DFT results

HSE06 hybrid DFT gives Na2BaU2S7 (space group I4/mmm) a calculated band gap Eg of 2.0 eV.
r²SCAN shifted to the HSE06 gap+SOC predicts that Cs3NbPoS3 (space group R3m) has an ordinary index no at 589 nm (E ⊥ c) of 2.27 and a RI at 589 nm (along c) of 2.50.